Simulation summary

N_Se point defect in unsupported puckered 2D SnSe was studied in rev-vdW-DF2 (remark: a carrier spreads over the cell; one charge is never the lowest in HSE06 (negative U); such values missed their lab check), where its (+/0) thermodynamic transition level above the valence band edge equals -0.08 eV, its donor ionization energy (+/0) equals 1.10 eV, its CTL (+1/0) w.r.t. vacuum equals -4.62 eV, its acceptor ionization energy (0/-) equals 0.19 eV, its (0/-) thermodynamic transition level below the conduction band edge equals 0.82 eV and its CTL (0/-1) w.r.t. vacuum equals -4.34 eV.
Within ωB97M-V/SMD//B3LYP-D4 with 12 explicit outer waters, the aqueous equilibrium [Cu(H2O)4]⁺ + C7H5N2⁻ ⇌ [Cu(C7H6N2)(OH)] + 3 H2O (ligand, in any protonation state: benzimidazole) (remark: this method missed its lab check; the method's mean absolute error on like measurements is 1.8 log units) is found to have a base-10 logarithm of the binding constant K at 25 °C of 8.4 and a Δ<sub>r</sub>G⦵(25 °C) of -47.9 kJ mol⁻¹.
C on O's site next to Ca on Al's site in α-Al2O3 (R-3c) (charge +1, C1 symmetry, local vibrational mode: the highest of 2) was studied in HSE06 at r²SCAN's lattice (remark: its lab check passed, but had no case like this), where its harmonic mode frequency ω (80-site supercell, Brillouin zone sampled at one point) equals 964 cm^-1.
the transition state for gas-phase oxidative addition of HI to Co(CO)<sub>3</sub> to give CoHI(CO)<sub>3</sub> (doublet-state reaction) was studied in ωB97X-D3(BJ), where its d(I–H) of the breaking bond equals 1.62 Å, its Mayer bond index of the breaking I···H bond equals 0.91, its d(Co–I) of the forming bond equals 2.91 Å, its Mayer bond order (MBO) of the Co–I bond being formed equals 0.27, its d(Co–H) of the forming bond equals 2.36 Å and its Mayer bond order (MBO) of the Co–H bond being formed equals 0.06.
Within rev-vdW-DF2//r²SCAN+rVV10, Si2Cl6 adsorbed on a full inhibitor layer of butanethiol (bound by BuSH → C4H9S* + ½ H2; 6.1 per nm²), less one molecule per cell, on bare copper(111) (1.48 nm² supercell) (remark: not checked against measurements) is found to have an adsorption energy for molecular (undissociated) adsorption, negative if favorable of -0.53 eV.
the reaction SeO<sub>2</sub>Br<sub>2</sub>(g) → SeOBr<sub>2</sub>(g) + O(g) was studied in B2GP-PLYP-D3(BJ)//ωB97X-D3(BJ) (remark: not checked against measurements), where its dissociation energy at 0 K equals 2.19 eV.
Within LAK ΔSCF on r²SCAN geometries, a Ga atom (with a share of the trapped electrons; neighbours O at 1.94, 2.00, 2.01 and 2.25 Å; nearest metal Ga at 3.10 Å; 1.8 Å from the defect) at an O vacancy (charge 0; the missing O was bonded to 1 In, 1 Ga and 1 Zn; nearest metals Ga at 1.8 Å, In at 2.1 Å, Zn at 2.4 Å, Ga at 2.8 Å and Ga at 3.2 Å) in amorphous InGaZnO4 (remark: not checked against measurements; a learned potential made the glass; it may ionize in a larger cell) is found to have a Ga 2p chemical shift in binding energy, referenced to the average of all Ga sites in the defect-free film of -0.45 eV.
the elementary step CH<sub>2</sub>N* → HCN* + H* at the Al/Sc-terminated (111) surface of Al<sub>3</sub>Sc was studied in harmonic transition-state theory on r²SCAN+rVV10//rev-vdW-DF2 (remark: the same calculation in rev-vdW-DF2 missed its lab check on barriers), where its base-10 logarithm of the forward reaction rate constant in s⁻¹ at 200 °C equals 3.5, its base-10 logarithm of the forward reaction rate constant in s⁻¹ at 300 °C equals 5.1, its base-10 logarithm of the forward reaction rate constant in s⁻¹ at 400 °C equals 6.2 and its base-10 logarithm of the per-site reverse rate constant in s⁻¹ at 300 °C and unit coverages equals 5.2.
Within rev-vdW-DF2, SiH<sub>4</sub>* → SiH<sub>3</sub>* + H* on Mo(110) precovered with 6.2 Br/nm² (surface cell area 1.12 nm²) (remark: this method missed its lab check on clean surfaces' barriers) is found to have an E<sub>TS</sub> − E(gas-phase reactant) of -1.21 eV.
Within r²SCAN+rVV10, Si at the coincidence interface of Ir(111) with two sheets of graphene (most stable site, one solute atom per 0.83 nm², matched at 13:16 surface cells, rotated by 13.9°, graphene strained by -0.5% and -0.5%) (remark: an idealized interface, with no sites tried inside the graphene) is found to have a d<sub>min</sub>(Si-Ir) at the Si solute of 2.59 Å, a Bader charge of the silicon solute of 0.74 e, a Hirshfeld magnetic moment on the Si solute atom of 0.00 Bohr magnetons and a silicon solute atomic volume from Voronoi analysis of 17.3 Å3.
Within ωB97M-V/C-PCM//B3LYP-D4, rupture of the silicon–carbon bond of the low-k organosilicate model compound Si(OSiH<sub>3</sub>)<sub>2</sub>(OH)-CH<sub>3</sub> by the HF<sub>2</sub>⁻ anion in an aqueous medium (1 M etchant, 3 more waters treated explicitly, associative channel) (remark: this method missed its lab check) is found to have an effective activation Gibbs energy at 25 °C (maximum rise above the lowest preceding minimum, reactants included) of 167.8 kJ mol⁻¹ and a base-10 logarithm of the per-bond Eyring rate in s⁻¹ at 25 °C and an etchant concentration of 1 mol L⁻¹ of -16.6.
Within r²SCAN+rVV10, cation–anion co-doped tetragonal ZrO<sub>2</sub> (P42/nmc) with V on 12.5% of cation sites and N on 6.25% of anion sites (no applied stress, one SQS realization with cell contents Zr<sub>28</sub>V<sub>4</sub>O<sub>60</sub>N<sub>4</sub>) (remark: not checked against measurements; the tetragonal cell is distorted, and is tetragonal only on average) is found to have a one third of the trace of the optical dielectric tensor of 5.49.
Within r²SCAN, Cl substituting for O in a stack of amorphous SiO<sub>2</sub> sandwiched between Ru(0001) electrodes, with 1.1 nm⁻² of excess O (interface #1, 2.1 Å from the electrode's outermost atomic layer, first shell of 1 Ru and 1 Si, 10.5×10¹³/cm²) (remark: one site in one model; the defect moves or rebonds away from this site) is found to have a number of electrons donated to the metal gate by the defect, Bader partitioning of 0.14, a Cl–Ru bond length, the shortest bond of the Cl atom of 2.46 Å and a QTAIM atomic charge of Cl of -0.47 e.
The reaction O-H* + HfCp2Me2 → O-Hf(C5H5)2Me* + CH4 (HfCp2Me2 = bis(cyclopentadienyl)dimethylhafnium) on OH-terminated amorphous TiO<sub>2</sub> (4.1 OH nm⁻²) (1.46 nm² supercell) was studied in rev-vdW-DF2//r²SCAN+rVV10 (remark: not checked against measurements; one patch of a glass that a learned potential made), where its energy change of reaction from isolated reactants to adsorbed products equals -2.91 eV, its E(separated products) − E(separated reactants) equals -2.69 eV and its by-product desorption energy equals 0.22 eV.
Migration of the H interstitial in cubic Ru-Al compound RuAl (Pm-3m) (rate-limiting transition state for 3D diffusion, H with 3 Ru and 2 Al neighbors) was studied in r²SCAN (remark: rough, from a coarse k-mesh), where its V<sub>rel</sub> equals 2.8 Å3.
t-phase ZrO<sub>2</sub> (space group P42/nmc) with 6.25 cation% Ce (epitaxially strained to the (111) plane of the polar phase at -2% biaxial strain, in its own lowest-energy orientation, single Zr<sub>30</sub>Ce<sub>2</sub>O<sub>64</sub> SQS) was studied in GGA-PBEsol (remark: not checked against measurements), where its shortest axis of the pseudocubic unit cell equals 5.072 Å, its middle pseudocubic lattice parameter equals 5.077 Å and its longest pseudocubic lattice constant equals 5.198 Å.
The reaction HBr(g) → HBr(surface, split or whole) on surface of amorphous HfO<sub>2</sub>, initially clean, with HBr adsorbed at an areal density of 2.5 nm⁻² (1.20 nm² surface cell) was studied in r²SCAN+rVV10 (remark: not checked against measurements; a rebuilt layer, which a real surface needn't reach; one patch of a glass that a learned potential made), where its integral reaction energy at this coverage, averaged from zero coverage equals -2.17 eV and its mean ΔE<sub>rxn</sub> from 0.8 nm⁻² up to this coverage equals -1.86 eV.
perovskite SrTiO<sub>3</sub> with 4 Sr replaced by Y and 4 Ti by Al in a supercell of 8 formula units (one SQS supercell relaxed to zero stress, P1 symmetry, a<sub>pc</sub> ≤ b<sub>pc</sub> ≤ c<sub>pc</sub>, monodomain, fixed-strain response at T = 0 K) was studied in GGA-PBEsol (remark: the same calculation in r2SCAN+rVV10 missed its lab check; the cell is polar, so this may be a frozen ferroelectric's response; omits the quantum motion that keeps real SrTiO3 non-polar), where its avg. static dielectric constant κ equals 48.5, its zero-frequency relative permittivity along a equals 55.1, its static dielectric constant along b equals 44.9 and its total (ionic + electronic) dielectric constant in the c direction equals 45.5.
a 3-atom Ag cluster on TiN(111), with a full layer of NH in the places of the next N (lowest form found, unreacted with the surface) was studied in GGA-PBEsol (remark: the same calculation in r2SCAN+rVV10 missed its lab check; an idealized termination), where its cluster binding energy per atom vs. separated adatoms on the surface (positive = bound) equals 0.84 eV, its energy cost of splitting off one atom as an isolated adatom equals 1.18 eV, its per-atom energy with the bulk metal as zero equals 1.54 eV and its per-atom atomization energy of the supported cluster, to free atoms and the bare surface equals 1.55 eV.
The reaction C6H11O* + H2O → C6H12O + OH* at a full inhibitor layer of 3-hexyne (bound by hexyne + H* → C6H11*; 2.8 per nm²) on Cu2O(100) with 5.6 bridging OH per nm² (a model of copper's native oxide) (1.43 nm² cell, gas at 10 Pa) was studied in transition-state theory on HSE06-D3(BJ)//r²SCAN+rVV10 (remark: r2SCAN+rVV10 missed its lab check on layers' densities and losses; the reference surface relaxed to a lower form), where its log10(k_−1/s⁻¹) for the reverse step at 250 °C equals 11.7 and its log10 of the reaction probability at 250 °C equals -8.8.
Within r²SCAN, an isolated [110] wire in vacuum, 1.09 nm in diameter, of cubic Nb (Im-3m) (periodic cell containing 24 atoms) (remark: magnetic here, unlike the bulk, perhaps spuriously; functionals differ widely on its moments) is found to have an electronic density of states at the Fermi energy, N(E<sub>F</sub>) of 0.812 states/(eV atom).
Within r²SCAN, substitutional Fe on the Ga site at the Ga-core 30° Shockley partial in cubic gallium arsenide GaAs (F-43m) (Burgers vector 1/6⟨112⟩, line along ⟨110⟩, glide plane (111), core structure: glide set, with its core atoms paired along the line, one defect per 16.0 Å of line) (remark: this method missed its lab check in Si; includes the potential of a charged line, which depends on the cell) is found to have a binding energy to the dislocation (positive = attractive) for a mid-gap Fermi level, charge state +1 at the core and -1 in the bulk of 0.09 eV and a defect–dislocation binding energy for q = -1, positive for attraction of 0.13 eV.
densified amorphous SiO2 was studied in r²SCAN+rVV10 (remark: the glass is a bond-switching model), where its specific mass equals 2.57 g/cm3.
Within LDA, zinc- and germanium-codoped wurtzite AlN, with 12.5% and 12.5% of cation sites occupied, respectively (fully relaxed, single Al<sub>36</sub>Zn<sub>6</sub>Ge<sub>6</sub>N<sub>48</sub> SQS, single domain) (remark: the same calculation in r2SCAN+rVV10 missed its lab check) is found to have a d33 piezoelectric coefficient of 4.9 pm/V, a d31 piezoelectric coefficient of -2.2 pm/V, a d15 piezoelectric coefficient of -3.7 pm/V and an effective piezoelectric coefficient d33,f of a clamped film along c of 3.62 pm/V.